DFT results

GW (G0W0@PBE) gives Cd3S2Se (space group C2) a computed minimum direct band gap of 1.268 eV.
PBEsol gives In (space group I4/mmm) a Debye temperature ΘD from the average sound velocity of 88.30 K. In the lab, it shows a Debye temperature of 109 K (tetragonal, approximate).
PBEsol predicts that EuPtAlGa2 (space group Imm2) has a magnetization M of 1.36 μB/atom.
GW (G0W0@PBE) gives ordered Sn0.25Ge0.25Si0.5O2 (space group Pm) (+1% (010) biaxial strain) a computed minimum direct band gap of 3.891 eV.
PBE predicts that In2GaAlP2As2 (space group Cm) has a computed band-gap energy of 0.59 eV.
PBE predicts that WC-type WN has a DOS near EF (about ±0.2 eV) of 0.517 states/eV per atom and a mean magnitude of the group velocity on the Fermi surface of 7.045 10⁵ m/s.
PBE predicts that HfSnO4 (space group Cmmm) (-0.8% (100) biaxial strain) (remark: doubtful) has a harmonic mean of the directional hole effective masses of 1.764 m_0.
PBEsol0 predicts that Zn2MgWO6 (space group I4/m) has a computed band-gap energy of 3.70 eV.
PET-OMat-S (machine-learned potential) predicts that HfWGe2Si2 (space group C2) has an isotropic shear modulus μ (Hill approximation) of 96.74 GPa, a Young's modulus E in the Hill approximation of 240.2 GPa, a VRH Poisson's ratio of 0.241, a longitudinal wave velocity of the polycrystalline aggregate of 5.339 km/s, a polycrystalline transverse sound velocity of 3.117 km/s and a Debye temperature ΘD from the average sound velocity of 411.3 K.
r2SCAN predicts that RuSi2 (space group Fm-3m) has a DOS near EF (about ±0.2 eV) of 0.713 states/eV per atom and a mean magnitude of the group velocity on the Fermi surface of 5.997 10⁵ m/s.
PBE+D3(BJ) gives Bi3SbSTe5 (space group P1) ([010], [100] shear strain component = +1.5%) (remark: doubtful: it relaxed to a cell whose proportions differ from the given one's by over 8%) a computed minimum direct band gap of 0.115 eV.
r2SCAN predicts that an atomically thin sheet of NbWS2Te2 (strained +1% along both in-plane axes) (remark: doubtful) has a work function φ of 4.96 eV.
PET-OMAD-S+D3(BJ) (machine-learned potential) predicts that 1T-HfSe2 (-0.8% (0001) biaxial strain) has a lowest zone-center optical phonon frequency (negative if imaginary) of 107.0 cm⁻¹.
r2SCAN+rVV10 gives GaTaS2Se2 (space group P2/m) (remark: doubtful: it includes the strain energy of another functional's geometry) a formation enthalpy of -0.79 eV atom⁻¹.
r2SCAN predicts that TiAl (space group P4/nmm) has a DOS near EF (about ±0.2 eV) of 0.860 states/eV per atom.
PBE+D3 gives an atomically thin sheet of CdPbO2 (strained -1% along both in-plane axes) a computed band-gap energy of 1.54 eV.